DFT-r2SCAN predicts that vacant O site near the boundary between non-crystalline SiO2 and non-crystalline InGaZnO4 (6.4 Å into the amorphous InGaZnO4 from interface 1, total charge +2, reaction: H in the O vacancy + H on a nearby anion → the vacancy + H2) (remark: one path at one site in one model; the reactants have a lower arrangement; only H's modes are counted, with one too many at the saddle; not checked against measurements) has a zero-point correction to the forward barrier (with hydrogen) of -0.111 eV, a zero-point correction to the forward barrier (with deuterium) of -0.078 eV, a zero-point correction to the reverse barrier (with hydrogen) of -0.024 eV, a zero-point correction to the reverse barrier (with deuterium) of -0.017 eV, a zero-point correction to the reaction energy (with hydrogen) of -0.087 eV and a zero-point correction to the reaction energy (with deuterium) of -0.061 eV.